{"formula": "ScTeSe", "sg": "#8", "xc": "PET-MAD-S 1.6 (machine-learned potential)", "K_0 [GPa]": 51}